Calculated properties

Mg4HgS5 in C2/m was studied in r²SCAN+rVV10, where its net magnetic moment equals 0.00 μB per atom.